Simulation summary

| crystal | space group | system | functional | remark | result |
|---|---|---|---|---|---|
| ClF3 adsorbed on amorphous InGaZnO4 with 6.9 OH per nm² | - | coverage 0.86 per nm², reacted: split into OF2Cl (with O from the surface, on In) and F (on In), 1 Cl-F bond opened | RPBE-D3//r2SCAN+rVV10 | not checked against measurements; one small patch, and a learned potential made the glass; the surface is metastable, as it has a lower form; other products may be lower | energy change on reactive adsorption of the gas-phase molecule (negative if exothermic) -2.06 eV |
| cleavage of iodine from surface-bound SiCl2I2, with SiCl2I and I both staying adsorbed, on C54-TiSi2(111) terminated by silicon | - | - | r2SCAN+rVV10//rev-vdW-DF2 | not checked against measurements | energy of reaction with all species adsorbed separately -1.11 eV |
| gas-phase reaction CoCp(CO)2 + Si(CH3)(OSiH3)3 → Co(CH3)(CO)2 + Si(OSiH3)3(cyclo[CHCHCHCHCH]) | - | second reactant: a molecular model of a methyl; surface modeled: a low-k organosilicate | transition-state theory with Eckart tunneling on PBE0-D3(BJ)//ωB97X-D3(BJ) | not checked against measurements; needs a change of spin, so may be far slower | log10 of the high-pressure-limit rate constant (cm³ molecule⁻¹ s⁻¹) for the triplet pathway at 100 °C -50.2; log10 of the high-pressure-limit rate constant (cm³ molecule⁻¹ s⁻¹) for the triplet pathway at 200 °C -43.0; log10 of the high-pressure-limit rate constant (cm³ molecule⁻¹ s⁻¹) for the triplet pathway at 300 °C -38.2; log10 of the high-pressure-limit rate constant (cm³ molecule⁻¹ s⁻¹) for the triplet pathway at 400 °C -34.8 |
| the reaction RhCp(CO)2* → Rh(cyclo[CCHCHCHCH])(CO)2* + H* on Rh(111) precovered with 5.7 NH per nm² | - | 1.57 nm² cell | harmonic transition-state theory on optB88-vdW//rev-vdW-DF2 | the same calculation in rev-vdW-DF2 missed its lab check on clean surfaces' barriers; may be too fast, as any rise to the separated fragments isn't counted | 200 °C forward rate constant, log10(k/s⁻¹) -0.7; 300 °C forward rate constant, log10(k/s⁻¹) 1.6; 400 °C forward rate constant, log10(k/s⁻¹) 3.3; common logarithm of the reaction probability per surface collision from the gas phase at 300 °C, layer blocking not included 0.0 |
| CuAu-ordered Ga0.5Al0.5As | P-4m2 | point defect B_i, ordered compound, μi set to the pure elements | rev-vdW-DF2 with HSE06 band edges | a lower state may be missing; not checked against measurements | formation energy (EF = Eg/2) 3.67 eV; most stable charge state with the Fermi level at midgap 1 e |
| quartz (silicon dioxide) | P3_221 | point defect Os_Si, μ_tot(q = -2) = 2 μB, μ_tot(q = -3) = 3 μB | DD-r2SCAN | an unsure charge correction | (3−/2−) triple acceptor level above the valence band 8.75 eV; (3−/2−) triple acceptor level below the conduction band 1.83 eV |
| free-standing pristine monolayer 1T-HfS2 | - | in a periodic sheet of 48 atoms | HSE06-D3(BJ) on r2SCAN+rVV10 geometries | - | calculated gap between the filled and empty levels at Γ 2.14 eV |
| thermal ALD of Mo on Mo(110) from Mo((CH3)3CN)2Cl2, then O2 | - | doses: 10 Pa for 2 s then 100 Pa for 10 s, with 5 s purges | a mean-field microkinetic model on rev-vdW-DF2 (worse than guessing on published processes) | this model missed its lab check; the model has no sink for the precursor's carbon, so any that stays limits growth; saturation is unsure, as dense layers rebuild the surface; no growth of Mo, with solid C favoured; that may be false, as this functional puts deposition too far uphill | net growth per cycle (GPC) of Mo at 200 °C 0.00 atoms/nm² |
| GaN(0001), with three F for every four top Ga atoms | - | etch step *GaF + HF(g) → *GaF-F + H (on 1 N) (HF splitting its H-F bond), N site, starting N-Ga bonds (Å): 1.95, 1.95, 1.95, 1.97, cell 1.05 nm² | r2SCAN+rVV10 | the polar slab has an unscreened field | d(Ga–F) of the new bond in the product 1.78 Å |
| anatase TiO2 with 1 Zn for Ti and 1 O vacancy in 8 formula units | - | lowest arrangement found, stress-free, space group Cm, the ideal anatase cell's axes a ≤ b, single domain at 0 K and fixed strain | r2SCAN+rVV10 with PBEsol's Born charges and ε∞ | this method missed its lab check; the cell is polar, so this may be a frozen ferroelectric's response | lowest principal static k-value 22.2; second-largest principal static dielectric constant 37.3; max. principal static k-value 53.4 |
| clean, distorted cubic TaN(100) surface | - | surface Ta atom (bonded to 4 N, and to O of the adsorbate; level with the adsorbate-free surface's top heavy atom) beside reacted O3 (split into 3 × O (on Ta)), at a coverage of 0.65/nm² | RPBE ΔSCF on r2SCAN+rVV10 geometries | its lab check passed, but had no case like this; the thin slab distorts; the surface is metastable, as it has a lower form; the slab is probably too thin, so it may be 0.4 eV off; other products may be lower | Ta 4f7/2 chemical shift referenced to the substrate's own Ta 4f7/2 line 0.26 eV |
| vanadium trialuminide | I4/mmm | (112) surface plane, axes: 3.8 × 3.8 × 8.3 Å | RPBE//rev-vdW-DF2 | not checked against measurements | workfunction 4.28 eV |
| V_O+H complex in a-GaZnO with Ga:Zn = 5:1 | - | one H–Zn bond (1.72 Å) and one H–Ga bond (1.79 Å), first O neighbour of H at 2.42 Å, defect in the -1 charge state | r²SCAN | a learned potential made the glass; this method's wavenumbers just missed their lab check | highest harmonic vibrational frequency of H 1303 cm-1; Bader net charge on hydrogen -0.48 e |
| hafnium orthosilicate | I4_1/amd | point defect V_O, charge +1, spin 1/2, about Cs symmetry, nucleus: Si with 3 O at 1.61 Å, with the most spin | DD-PBE0 on HSE06 geometries | this charge is never the stable one; the isotropic part lacks core polarization | ²⁹Si Fermi contact term -519 MHz; b(²⁹Si) (A∥ = a + 2b) -42.0 MHz |
| molecular O2 at an interstitial site in a-In-Zn-O (In:Zn atomic ratio 5:1) | - | at the edge of a void, where it stays an S = 1 O2 molecule at net charge 0, neither O attached to a metal, electron chemical potential at the CBM, O2 gas reservoir | DD-PBE0 | a learned potential made the glass; not checked against measurements, and a related check on crystals missed; without dispersion; one site in one model; includes a lasting rearrangement of the glass | formation energy in charge state -2 0.22 eV |
| bare Ge(100) in the p(2×2) buckled-dimer reconstruction | - | Si atom (in H8NSi3; bonded to 3 H and N; Si-N 1.72 Å) of reacted trisilylamine (split into H8NSi3 (on Ge) and H (on Ge)), at a coverage of 0.78/nm² | r2SCAN ΔSCF on r2SCAN+rVV10 geometries | its lab check passed, but had no case like this; other products may be lower | Si 2p3/2 binding energy (referenced to the vacuum level of the adsorbate-free surface, calibrated to one measured line) 106.19 eV |